Simulation summary

Within DFT-HSE06, a pair made of C substituting for Al and Y substituting for Al in α-Al2O3 [R-3c] (charge +2, spin 1/2, about C1 symmetry, nucleus: O with 3 Al at 1.82 to 2.01 Å, with the most spin) is found to have an a_iso(¹⁷O) of -44.4 MHz, a ¹⁷O dipolar hyperfine coupling T (A∥ = a_iso + 2T) of -106 MHz, a quadrupolar coupling constant χ of oxygen-17 of -10.9 MHz, an asymmetry parameter of the electric-field-gradient (EFG) tensor of 0.40, a spin density integrated over the atom's Voronoi cell of 0.667 electrons and a PAW-sphere s spin population of the atom of 0.010 electrons.